DFT results

formula, space group, system, experiment, method, formation energy [eV per atom]
AlTa2O6, P42/mnm, -, -, r2SCAN+rVV10, -3.12
Zr4AlN2, Cmcm, -, -, r2SCAN, -1.29
Ag8In7WTe8Se8, C2, -, -, r2SCAN+rVV10, -0.29
NbIr, Pmma, -, -, r2SCAN, -0.58
Ru16N, P-3m1, non-spin-polarized, -, r2SCAN, 0.10
Sr2CrMoO6, I4/m, -, -, r2SCAN, -2.77
SmCuZnAs2, P3m1, -, -, r2SCAN, -0.82
CuCd8Sb15, P1, -, -, r2SCAN+rVV10, 0.04
Cu2VO3(PO4), Cm, -, -, r2SCAN+U+rVV10, -1.82
LiMn6Ge6, P6/mmm, -, -, r2SCAN, -0.16
NbW, Cmmm, -, -, r2SCAN+rVV10, -0.04
Ag16ScAl7B8O32, I-4, -, -, HSE06, -1.76
MoCr2, Fd-3m, -, -, r2SCAN, 0.30
AgSn4, Ccce, -, -, r2SCAN, 0.15
Ba2NbVO6, I4/mmm, -, -, r2SCAN, -3.12
Li9Sc26Ru18, Cm, -, -, MS2, -0.37
γ-Ni2SiO4, -, -, "formation enthalpy = -328 kcal/mol (spinel, 298 K)", HSE06, -2.10
Ti3Ru, Immm, -, -, r2SCAN, -0.43
YZr2Ga, P4/mmm, -, -, r2SCAN, -0.22
KCrUO6(NO3), P21/c, -, -, r2SCAN, -1.96
ordered Hf3Sn0.125Si1.875, Imm2, -, -, r2SCAN, -0.80
PbCu2SiS4, P3221, -, -, PBEsol, -0.50
Lu8Y7AlO16(O2)8, Cm, -, -, r2SCAN, -3.14
BiAs, R3m, -, -, r2SCANh, -0.02
FePd5, Cmmm, -, -, r2SCAN, -0.13
SrCaCu, Cmcm, -, -, r2SCAN+rVV10, -0.04
YCu6Al6, Immm, -, -, r2SCAN, -0.39
Bi2PdO4, P4/ncc, -, -, r2SCAN, -1.10
AgZn2O(BO3), P21/c, -, -, HSE06, -1.58
NaBiSe2, R-3m, -, -, r2SCAN+rVV10, -0.86
ZrAuGa2, P4/mmm, -, -, r2SCAN+rVV10, -0.57
Ca4PtGa3, Pmm2, -, -, r2SCAN, -0.67